DFT (PBEsol) gives Au at the Zn position in Cu3Zn in No. 194 (1 in every 6 substituted) a ΔE_sub of 0.2 eV.
MACE-MPA-0 (machine-learned potential) predicts that Br at the Te position (next to 1 Mo and 2 Nb) in NbMo3Se6Te2 in No. 1 (1 in every 4 substituted) (remark: doubtful: it includes the strain energy of another functional's geometry) has a ΔE_sub of -0.6 eV.
PET-OMat-S (machine-learned potential) predicts that Fe at the Mn position (site 1 of 2) in Mn3Rh2Se8 in No. 12 (1 in every 6 substituted) (remark: not the ground state) has a ΔE_sub of 0.9 eV.
DFT (PBEsol) gives Na at the Fe position in epsilon-FeSi in No. 198 (1 in every 16 substituted) (remark: doubtful) a ΔE_sub of 4.1 eV.